Simulation summary

According to PBEsol, LiSnPbCl5 (P1) has a mean interatomic distance between lead and its 6 nearest neighbouring atoms of 2.868 Å. According to HSE06, Ba₄SrPbCa₂Se₆S₂ (#1) has a mean interatomic distance between lead and its 6 nearest neighbouring atoms of 3.105 Å. According to r²SCAN, PbGe₃Sn₈S₈Te₂Se₂ (#8) has a mean interatomic distance between lead and its 6 nearest neighbouring atoms of 3.042 Å and a mean interatomic distance between germanium and its 6 nearest neighbouring atoms of 2.905 Å. According to r²SCAN, Ir₄Pb₃Ge (#25) has a mean interatomic distance between lead and its 6 nearest neighbouring atoms of 2.769 Å. At the HSE06 level, Pb₂Zr₃O₈ (#12) shows a mean interatomic distance between lead and its 6 nearest neighbouring atoms of 2.743 Å.